Crystal, Space group, Method, Average Bader volume of Mg [Å3], Average Bader volume of Co [Å3], Average Bader volume of As [Å3], Average Bader volume of P [Å3]
MgCo6As2P2, Amm2, r²SCAN, 5.4, 10.9, 15.4, 15.2